DFT results

We ran DFT (r2SCAN) on Cu₂Ti₅O₁₁ (No. 2) and found that its density is 3.87 g/cm³, its energy above competing phases is 62 meV/atom and its cohesive energy is 6.27 eV/atom.

We ran DFT (r2SCAN) on Er₆RuPd₂ (No. 189) and found that its density is 10.25 g/cm³, its energy above competing phases is 46 meV/atom and its states at Fermi level is 1.13 per eV per atom.

When Sb₃AsS₆ (No. 26) is calculated with r2SCAN+rVV10, the density is 4.38 g/cm³, the energy above competing phases is 20 meV/atom and the cohesive energy is 3.25 eV/atom.

When Cs₂LuF₅ (No. 63) is calculated with DFT (r2SCAN), the density is 4.60 g/cm³, the energy above competing phases is 44 meV/atom and the cohesive energy is 4.92 eV/atom.

When TaRh (No. 123) is calculated with DFT (r2SCAN), the density is 15.11 g/cm³, the energy above competing phases is 23 meV/atom, the cohesive energy is 7.16 eV/atom and the states at Fermi level is 0.71 per eV per atom.

When In₂(CN₂)₃ (No. 162) is calculated with DFT (r2SCAN), the density is 3.82 g/cm³, the energy above competing phases is 103 meV/atom and the cohesive energy is 5.07 eV/atom.

We ran r2SCAN+rVV10 on Mo₂SiS₆ (No. 39) and found that its density is 3.34 g/cm³, its energy above competing phases is 29 meV/atom and its cohesive energy is 4.80 eV/atom.

We ran DFT-PBEsol on Mo2N3 (Cmcm) and found that its density is 7.30 g/cm³, its energy above competing phases is 195 meV/atom and its states at Fermi level is 0.40 per eV per atom.

When Zr₁₁TiGe₂N₄Te₂ (No. 25) is calculated with DFT (r2SCAN), the density is 7.24 g/cm³, the energy above competing phases is 41 meV/atom, the cohesive energy is 6.18 eV/atom and the states at Fermi level is 0.34 per eV per atom.

When CaY₂O₄ (No. 62) is calculated with DFT (r2SCAN), the density is 4.85 g/cm³, the energy above competing phases is 61 meV/atom and the cohesive energy is 6.71 eV/atom.

We ran r2SCAN+rVV10 on KThCuPo₃ (No. 63) and found that its density is 7.71 g/cm³, its energy above competing phases is 33 meV/atom and its cohesive energy is 4.00 eV/atom.

We ran DFT (r2SCAN) on Ba₅In₂NbO₁₀ (No. 123) and found that its density is 6.32 g/cm³, its energy above competing phases is 77 meV/atom, its cohesive energy is 5.42 eV/atom and its states at Fermi level is 0.06 per eV per atom.

When Zr12As13 (P-3m1) is calculated with DFT (r2SCAN), the density is 6.62 g/cm³, the energy above competing phases is 22 meV/atom, the cohesive energy is 5.49 eV/atom and the states at Fermi level is 0.32 per eV per atom.

We ran DFT (r2SCAN) on TiV₇O₁₆ (No. 6) and found that its density is 4.01 g/cm³, its energy above competing phases is 10 meV/atom, its cohesive energy is 6.17 eV/atom and its states at Fermi level is 0.12 per eV per atom.

When ScFe (Pm-3m) is calculated with DFT (r2SCAN), the density is 4.92 g/cm³, the cohesive energy is 4.23 eV/atom and the states at Fermi level is 1.454 per eV per atom.

We ran r2SCAN+U on Sr₈GaV₃O₁₆ (No. 12) and found that its density is 5.30 g/cm³ and its energy above competing phases is 15 meV/atom.

We ran DFT (r2SCAN) on La₃Fe₂Sb₆ (No. 13) and found that its density is 6.92 g/cm³, its cohesive energy is 4.11 eV/atom and its states at Fermi level is 0.284 per eV per atom.

We ran DFT (r2SCAN) on LaIr₄Hg (No. 186) (no spin) and found that its density is 16.92 g/cm³, its cohesive energy is 5.78 eV/atom and its states at Fermi level is 0.576 per eV per atom.

We ran DFT (r2SCAN) on BiRuS (No. 61) and found that its density is 9.73 g/cm³, its energy above competing phases is -6 meV/atom and its cohesive energy is 4.20 eV/atom.

When Pd₄B (No. 221) is calculated with DFT (r2SCAN), the density is 10.32 g/cm³, the cohesive energy is 4.55 eV/atom and the states at Fermi level is 0.808 per eV per atom.

We ran r2SCAN+rVV10 on Ir2SbAsS2 (P21) and found that its density is 10.26 g/cm³, its energy above competing phases is 34 meV/atom and its cohesive energy is 5.13 eV/atom.

When Be3Hf2O7 (P-421m) is calculated with DFT (r2SCAN), the density is 7.58 g/cm³, the energy above competing phases is 128 meV/atom and the cohesive energy is 6.93 eV/atom.

When Ta₈W₆Mo₂PtC₈N₇ (No. 187) is calculated with DFT-PBEsol, the density is 15.04 g/cm³, the energy above competing phases is 40 meV/atom and the states at Fermi level is 0.22 per eV per atom.

We ran DFT (r2SCAN) on Zr3Ru2Ag2 (I4/mmm) and found that its density is 9.00 g/cm³, its energy above competing phases is 57 meV/atom, its cohesive energy is 5.45 eV/atom and its states at Fermi level is 0.48 per eV per atom.

When K₂ZrO₂(O₂) (No. 63) is calculated with DFT (r2SCAN), the density is 3.35 g/cm³, the energy above competing phases is 61 meV/atom and the cohesive energy is 4.97 eV/atom.

When Mg₆OsTe₃₅O₇₈ (No. 1) is calculated with DFT (r2SCAN), the density is 5.85 g/cm³ and the cohesive energy is 3.92 eV/atom.

When Hf₂Zr₂MoC₅ (No. 12) is calculated with DFT (r2SCAN), the density is 9.48 g/cm³, the energy above competing phases is 65 meV/atom, the cohesive energy is 7.59 eV/atom and the states at Fermi level is 0.28 per eV per atom.

We ran r2SCAN+rVV10 on K7Ga9S16 (P1) and found that its density is 3.02 g/cm³, its energy above competing phases is 30 meV/atom and its cohesive energy is 3.75 eV/atom.

We ran r2SCAN+D4 on PtAuSe₄ (No. 10) and found that its density is 9.04 g/cm³, its energy above competing phases is 38 meV/atom and its states at Fermi level is 0.43 per eV per atom.

We ran DFT (r2SCAN) on MgZn₄Se₅ (No. 44) and found that its density is 5.02 g/cm³, its energy above competing phases is 32 meV/atom and its cohesive energy is 2.97 eV/atom.

As measured, BPO4 (I-4) has a density of 2.81 g/cm³. When cristobalite-type boron orthophosphate is calculated with r2SCAN+rVV10, the density is 2.85 g/cm³, the energy above competing phases is -182 meV/atom and the cohesive energy is 6.06 eV/atom.

As measured, SeO2 (selenolite, tetragonal, P42/mbc) has a density of 4.161 g/cm³ (299 K, X-ray diffraction). When selenium(IV) oxide (SeO₂) (No. 26) is calculated with DFT (r2SCAN), the density is 4.16 g/cm³, the energy above competing phases is 8 meV/atom and the cohesive energy is 3.43 eV/atom.